DFT results

- orthorhombic Sr2Si (space group Pnma), (001) surface: DFT-r2SCAN ionization energy 2.47 eV